Computed values

compound; symmetry; system; functional; remark; result; measured
tetragonal Pb3Sn; P-4m2; -; r2SCAN+SOC; doubtful; avg. Fermi velocity v_F 6.824 10⁵ m/s; -
CdSiSb2; P4/mmm; -; rev-vdW-DF2; doubtful; avg. Fermi velocity v_F 9.284 10⁵ m/s; -
cubic EuTe; Fm-3m; -; WC; -; "avg. Fermi velocity v_F 1.732 10⁵ m/s; max. atomic spin moment m_s 6.742 μB"; ordered moment = 6.94 μB (NaCl type, for Eu, extrapolated to 0 K)
AuSb2; Fm-3m; -; r2SCAN+D3(BJ); doubtful; avg. Fermi velocity v_F 11.27 10⁵ m/s; -
hexagonal HfN; P6_3/mmc; -; DFT (LDA); doubtful; avg. Fermi velocity v_F 5.205 10⁵ m/s; -
hexagonal NiZn; P-6m2; -; DFT (r2SCAN); doubtful; avg. Fermi velocity v_F 4.522 10⁵ m/s; -
L12 Pd3Au; Pm-3m; +2% biaxial strain in the (110) plane; DFT (r2SCAN); doubtful; avg. Fermi velocity v_F 2.685 10⁵ m/s; -
Ti2Cd; I4/mmm; -; DFT (PBE); doubtful; avg. Fermi velocity v_F 2.361 10⁵ m/s; -
cubic LiAgAuSn; F-43m; -; DFT (r2SCAN); doubtful; avg. Fermi velocity v_F 11.86 10⁵ m/s; -
TiMoN2; P-3m1; -; TPSS; -; avg. Fermi velocity v_F 3.628 10⁵ m/s; -
NaCuF2; P4/mmm; -; WC; -; avg. Fermi velocity v_F 1.902 10⁵ m/s; -
MnCoAlSi; F-43m; +1.5% uniaxial strain along [111]; DFT (PBE); -; "avg. Fermi velocity v_F 3.054 10⁵ m/s; ΔE vs. the undeformed cell 2.184 meV/atom; σ_uniaxial (tensile > 0) 4.077 GPa"; -
L11 CuPt; R-3m; -; DFT (PBEsol); -; avg. Fermi velocity v_F 7.495 10⁵ m/s; -
hexagonal Co2PBr; P-6m2; (0001) biaxial strain, ε = -1%; DFT (r2SCAN); -; "avg. Fermi velocity v_F 2.176 10⁵ m/s; ΔE vs. the undeformed cell 2.418 meV/atom; half-trace of the in-plane stress tensor (compression negative) -2.635 GPa"; -
hexagonal close-packed Sn; -; under 1.5 GPa; DFT (r2SCAN); doubtful; avg. Fermi velocity v_F 13.46 10⁵ m/s; -
L12 PdCu3; Pm-3m; -; DFT (LDA); doubtful; avg. Fermi velocity v_F 7.035 10⁵ m/s; -
tetragonal PbCdTe2; P4/mmm; -; LAK; -; avg. Fermi velocity v_F 4.740 10⁵ m/s; -
cubic NbN; Fm-3m; -; DFT (r2SCAN); doubtful; avg. Fermi velocity v_F 8.104 10⁵ m/s; -
tetragonal FeCo2Ni; P4/mmm; in the FePt2Ni lattice; DFT (r2SCAN); doubtful; avg. Fermi velocity v_F 3.056 10⁵ m/s; -
Pd2ScHg; Fm-3m; on the lattice of Pd2AuHg; DFT (r2SCAN); doubtful; avg. Fermi velocity v_F 6.419 10⁵ m/s; -
IrRh2Al; P4/mmm; -; DFT (PBEsol); -; "avg. Fermi velocity v_F 3.702 10⁵ m/s; Hill shear modulus 131.6 GPa; Hill-averaged Young's modulus 338.2 GPa; elastic stiffness c11 488.7 GPa; elastic stiffness c12 121.0 GPa; elastic stiffness c13 200.6 GPa"; -
cubic TlHg3; Pm-3m; in the MgHg3 lattice; DFT (PBEsol); doubtful; avg. Fermi velocity v_F 13.90 10⁵ m/s; -
cubic GdPd3; Pm-3m; (110) biaxial strain, ε = -0.8%; DFT (r2SCAN); -; "avg. Fermi velocity v_F 5.746 10⁵ m/s; max. atomic spin moment m_s 6.820 μB"; -
B2 CoAl; -; -; DFT (LDA); doubtful; avg. Fermi velocity v_F 3.082 10⁵ m/s; -